At the AM05 level, Y substituting for Hf in HfO2 [Pca21] (25% Y) shows a net spin magnetisation per cell of 1 μ_B and a highest spin magnetic moment among all atomic sites of 0.225 μ_B.
At the r2SCAN+rVV10 level, Co replacing Mn in Ca2MnSbO6 [P2_1/m] (substituted fraction x = 1/4) (remark: not the ground state; doubtful: the moment doesn't fit the electron count, so bands are partly filled on this k-mesh) shows a net spin magnetisation per cell of 14.29 μ_B and a highest spin magnetic moment among all atomic sites of 3.385 μ_B.
According to mTASK, a neutral Sb monovacancy (site 2 of 2) in Al8PAs5Sb2 [Pm] (64-site supercell) has a net spin magnetisation per cell of 1 μ_B and a highest spin magnetic moment among all atomic sites of 0.189 μ_B.
At the DFT (PBEsol) level, a neutral Pd vacancy (site 4 of 5) in VCrPd14 [P4/mmm] (32-atom cell) (remark: doubtful) shows a net spin magnetisation per cell of 4.017 μ_B.
According to DFT (PBEsol), Fe replacing Al in ScAl2N3 [I-4m2] (substituted fraction x = 1/10) has a net spin magnetisation per cell of 5 μ_B and a highest spin magnetic moment among all atomic sites of 3.395 μ_B.
According to r2SCAN meta-GGA, a neutral Cr self-interstitial in Li2CrCl4 [C2/c] (28-site supercell) (remark: not the ground state) has a net spin magnetisation per cell of 22 μ_B and a highest spin magnetic moment among all atomic sites of 4.027 μ_B.
According to r2SCAN+rVV10, Sb substituting for Se in a sheet of CrSeBr (1 in 12) has a net spin magnetisation per cell of 37 μ_B and a highest spin magnetic moment among all atomic sites of 3.227 μ_B.
According to DFT (PBEsol), Ag replacing Cd in Cd2OSe [I-42d] (substituted fraction x = 1/16) has a net spin magnetisation per cell of 0.936 μ_B and a highest spin magnetic moment among all atomic sites of 0.184 μ_B.
According to BEEF-vdW, Cr at a substitutional site in Si [Ia-3] (substituted fraction x = 1/64) (remark: doubtful: the moment doesn't fit the electron count, so bands are partly filled on this k-mesh) has a net spin magnetisation per cell of 2.309 μ_B and a highest spin magnetic moment among all atomic sites of 2.519 μ_B.
According to DFT (PBEsol), S replacing Br in K2PtBr4 [P4/mmm] (substituted fraction x = 1/16) has a net spin magnetisation per cell of 1 μ_B.
At the r2SCAN meta-GGA level, Bi replacing Te in a sheet of TeSe2 (substituted fraction x = 1/12) shows a net spin magnetisation per cell of 1 μ_B and a highest spin magnetic moment among all atomic sites of 0.477 μ_B.
According to r2SCAN+D4, B replacing Zn in BeZnTe2 [I-42d] (substituted fraction x = 1/8) (remark: doubtful) has a net spin magnetisation per cell of 0.111 μ_B and a highest spin magnetic moment among all atomic sites of 0.039 μ_B.
At the DFT (PBEsol) level, a neutral Cd antisite on the K site (8-fold site) in K4CdCl6 [R-3c] (44-site supercell) shows a net spin magnetisation per cell of 1 μ_B and a highest spin magnetic moment among all atomic sites of 0.431 μ_B.
At the mBEEF level, Ir substituting for Cu in 2H-YCuO2 [P63/mmc] (12.5% Ir) shows a net spin magnetisation per cell of 2 μ_B and a highest spin magnetic moment among all atomic sites of 1.521 μ_B.
According to rVV10, Re substituting for V (5-fold site) in V2O5 [P-1] (1 in 8) has a net spin magnetisation per cell of 2 μ_B.
According to DFT (PBEsol), Te substituting for In in InNbO4 [P2/c] (1 in 4) has a net spin magnetisation per cell of 0.968 μ_B and a highest spin magnetic moment among all atomic sites of 0.138 μ_B.
According to DFT (PBEsol), W substituting for Ta in LiCu2TaSe4 [P-42m] (1 in 4) has a net spin magnetisation per cell of 0.999 μ_B and a highest spin magnetic moment among all atomic sites of 0.499 μ_B.
According to r2SCAN+D3(BJ), a neutral In vacancy (site 1 of 6) in In6AlP5Sb2 [R3m] (42-atom cell) (remark: doubtful) has a net spin magnetisation per cell of 1 μ_B.
At the PBEsol+D3 level, a neutral As monovacancy (next to 4 Ga) in InGa3P2As2 [Pmm2] (32-site supercell) (remark: doubtful) shows a net spin magnetisation per cell of 0.409 μ_B and a highest spin magnetic moment among all atomic sites of 0.042 μ_B.
At the r2SCAN meta-GGA level, Cu substituting for Ti (site 1 of 2) in hexagonal BaTiO3 [P63/mmc] (1 in 6) shows a net spin magnetisation per cell of 1.029 μ_B and a highest spin magnetic moment among all atomic sites of 0.900 μ_B.
According to r2SCAN meta-GGA, V substituting for Zn (site 2 of 4) in Cd3HgZn4Te8 [R3m] (1 in 12) has a net spin magnetisation per cell of 3 μ_B and a highest spin magnetic moment among all atomic sites of 2.636 μ_B.
At the r2SCAN+rVV10 level, Fe replacing Mn in MnAlF5 [Cmcm] (substituted fraction x = 1/6) shows a net spin magnetisation per cell of 29 μ_B and a highest spin magnetic moment among all atomic sites of 4.369 μ_B.
According to HSE06 hybrid DFT, Ru replacing Cd in CdSe [Fm-3m] (dopant: Ru, 3.7%) has a net spin magnetisation per cell of 0.000 μ_B and a highest spin magnetic moment among all atomic sites of 0.000 μ_B.
At the SCAN level, Hf replacing Sn in Sn2TiO4 [P4_2/mbc] (substituted fraction x = 1/8) shows a net spin magnetisation per cell of 2 μ_B and a highest spin magnetic moment among all atomic sites of 0.468 μ_B.